{"compound": "Rb2YScS4", "space_group": "P-3m1", "method": "PET-OMat-S (machine-learned potential)", "B0 [GPa]": 45}
{"compound": "Hg3Zn3S4Te2", "space_group": "Cm", "method": "Stillinger-Weber (force field)", "B0 [GPa]": 73}
{"compound": "SrCaCu2Cl8", "space_group": "I422", "method": "PET-OMat-S (machine-learned potential)", "B0 [GPa]": 36}
{"compound": "LaLu3O6", "space_group": "Cm", "method": "MACE-MPA-0 (machine-learned potential)", "B0 [GPa]": 128}
{"compound": "FeCo4", "space_group": "R-3m", "method": "SevenNet-l3i5 (machine-learned potential)", "B0 [GPa]": 164}
{"compound": "ordered Sr1.5Ca0.5Zn", "space_group": "P4mm", "method": "PBEsol", "B0 [GPa]": 21}
{"compound": "HfTi3Zr4O4", "space_group": "P3m1", "method": "PBEsol", "B0 [GPa]": 179}
{"compound": "TaIr2Ga", "space_group": "I4/mmm", "method": "PET-MAD-S 1.6 (machine-learned potential)", "B0 [GPa]": 242}
{"compound": "TaCoAl2", "space_group": "P4/mmm", "method": "PBEsol", "B0 [GPa]": 178}
{"compound": "YRh2GaSi", "space_group": "P4/nmm", "method": "PET-OMat-S (machine-learned potential)", "B0 [GPa]": 139}
{"compound": "MgZrRuRh", "space_group": "F-43m", "method": "PBEsol", "B0 [GPa]": 166}
{"compound": "ZrTi6Ge4", "space_group": "R-3m", "method": "PBEsol", "B0 [GPa]": 137}
{"compound": "Ti6CoGa2", "space_group": "P-62m", "method": "LDA", "B0 [GPa]": 146}
{"compound": "Sr2ZnAsSb", "space_group": "Cmc21", "method": "PBEsol", "B0 [GPa]": 38}
{"compound": "Fe2PdB2", "space_group": "P4/mbm", "method": "PBEsol", "B0 [GPa]": 243}
{"compound": "Sc4InGeC2", "space_group": "P-6m2", "method": "PBEsol", "B0 [GPa]": 98}
{"compound": "Mo3Rh", "space_group": "Pm-3n", "method": "PBEsol", "B0 [GPa]": 286}
{"compound": "MnSnNi6", "space_group": "Fm-3m", "method": "PET-OMat-S (machine-learned potential)", "B0 [GPa]": 167}
{"compound": "Ti5Co4Al", "space_group": "P4/mmm", "method": "EAM (force field)", "remark": "doubtful: it relaxed to a cell whose proportions differ from the given one's by over 8%", "B0 [GPa]": 119}
{"compound": "LaY3Si4", "space_group": "Cm", "method": "PET-OMat-S (machine-learned potential)", "B0 [GPa]": 79}
{"compound": "K2AsOF5", "space_group": "I4mm", "method": "HSE06", "B0 [GPa]": 20}
{"compound": "LiCu2TaSe2S2", "space_group": "P2", "method": "r²SCAN", "B0 [GPa]": 24}
{"compound": "Hf2ZnC", "space_group": "P63/mmc", "method": "PBEsol", "B0 [GPa]": 132}
{"compound": "MgBeGe2P3Sb", "space_group": "P1", "method": "PBEsol", "B0 [GPa]": 68}
{"compound": "Zn3Se2Te", "space_group": "F222", "method": "PET-MAD-S 1.6 (machine-learned potential)", "B0 [GPa]": 55}
{"compound": "K2ScSbTe4", "space_group": "P2/m", "method": "PET-OMAD-S+D3(BJ) (machine-learned potential)", "B0 [GPa]": 35}
{"compound": "HgAl2Te2Se2", "space_group": "P1", "method": "PBEsol", "B0 [GPa]": 33}
{"compound": "Zn3HgGe2Te8", "space_group": "C2", "method": "PET-OMAD-S (machine-learned potential)", "B0 [GPa]": 34}
{"compound": "Ca2LaYAl4Si4", "space_group": "C2/m", "method": "HSE06", "B0 [GPa]": 69}
{"compound": "La3Au3As2PH3", "space_group": "R3", "method": "PET-OMat-S+D3(BJ) (machine-learned potential)", "B0 [GPa]": 88}
{"compound": "Fe2Ni3Cu", "space_group": "P4/mmm", "method": "PBEsol", "B0 [GPa]": 202}
{"compound": "Sc2In3GaN6", "space_group": "C2/m", "method": "PBEsol", "B0 [GPa]": 193}